{"formula": "Cd₂ZnTe₃", "sg": "#5", "case": "(100) surface plane, 6.7 Å film", "xc": "r2SCAN+D4", "γ_surf [J/m²]": 0.4}